Si migration along O-Si⁴⁺-O at the Si(001)/SiO2 interface (model A, around site 4, Si-O-Si angles 126° and 162°) / PET-MAD (a learned potential) / net energy change on hopping 0.0513 eV / activation energy for migration 1.62 eV